Calculated properties

| formula | case | method | minimum WBI(Sn–O_phosphoryl, ligand) | highest Wiberg bond order from Sn to the ligand's phosphoryl O | minimum Sn–OH Wiberg bond order | WBI_max(Sn–OH) | lowest Sn–OH2 Wiberg bond index | WBI_max(Sn–OH₂) |
|---|---|---|---|---|---|---|---|---|
| aqueous [Sn(H2PO4)2(OH)2(H2O)2] | octahedral, singlet, ligand bound by 2 phosphoryl O, protonated at phosphoryl O ×4; ligand, in any protonation state: phosphate | ωB97M-V/SMD//B3LYP-D4 with no outer waters | 0.46 | 0.47 | 0.57 | 0.66 | 0.32 | 0.37 |